Formula; Symmetry; System; Functional; ⁶⁹Ga quadrupolar coupling constant C_Q [MHz]; Local spin population from Voronoi analysis [electrons]
InGaZnO4; P2/m; Ga on Zn's site next to Zn on Ga's site, Ga and Zn ordered in rows, charge +1, spin 1/2, about C1 symmetry, nucleus: Ga with 4 O at 1.86 to 1.90 Å, part of the defect, 4.17 Å from the atom with the most spin; PBEsol on HSE06 geometries; 10.1; 0.000